{"formula": "TaNb2N3", "sg": "P31m", "case": "on the lattice of TaW2N3", "xc": "DFT (PBEsol)", "computed E_gap [eV]": 0.00}
{"formula": "L10 CoPt", "sg": "P4/mmm", "case": "+1% uniaxial strain along [001]", "xc": "hybrid DFT (HSE06)", "computed E_gap [eV]": 0.00, "experiment": "unstrained CoPt (phase not stated): band gap 0 eV (metallic, no gap)"}
{"formula": "tetragonal LaC2", "sg": "I4/mmm", "xc": "HISS", "computed E_gap [eV]": 0.00, "experiment": "band gap 0 eV (tI6 (CaC2 type), a metal, no gap)"}
{"formula": "InGaBi2S2", "sg": "Cm", "case": "+3.38% [001]/[010] shear strain", "xc": "HSEsol+SOC", "computed E_gap [eV]": 0.42}
{"formula": "BaZn3", "sg": "P4/mmm", "xc": "DFT (r2SCAN)", "computed E_gap [eV]": 0.00}
{"formula": "MgY4Zn2Al", "sg": "R-3m", "xc": "HISS", "computed E_gap [eV]": 0.00}
{"formula": "Y3PdZn2", "sg": "P-3m1", "xc": "DFT (r2SCAN)", "computed E_gap [eV]": 0.00}
{"formula": "TiW2CN2", "sg": "Amm2", "xc": "LAK", "computed E_gap [eV]": 0.00}